a freestanding (101)-oriented HfO2 thin film 8 cation layers thick, cut from the ferroelectric orthorhombic Pca2_1 phase (polar axis c, with 3 H2O taken up on each face and 1 × (H⁺ taken off on the positive face and H⁺ added on the negative face) per 36 Å² cell) was studied in r²SCAN+rVV10 (remark: not checked against measurements), where its interplanar spacing of cation planes 7 and 8, indexed from the surface the polarization points toward equals 1.777 angstrom.
a freestanding (101)-oriented ZrO2 thin film 8 cation layers thick, cut from the ferroelectric orthorhombic Pca2_1 phase (polar axis c, at -1.5% biaxial strain, with 1 × (OH⁻ added on the positive face and H⁺ added on the negative face) per 36 Å² cell) was studied in r²SCAN+rVV10 (remark: not checked against measurements), where its interplanar spacing of cation planes 7 and 8, indexed from the surface the polarization points toward equals 1.679 angstrom.
Within r²SCAN+rVV10, a freestanding (111)-oriented Hf0.5Zr0.5O2 thin film 8 cation layers thick, cut from the ferroelectric orthorhombic Pca2_1 phase (polar axis c, Hf and Zr in alternate planes, with 4 × (O replaced by 2 F) on each face per 45 Å² cell) (remark: not checked against measurements) is found to have an interplanar spacing of cation planes 7 and 8, indexed from the surface the polarization points toward of 3.076 angstrom.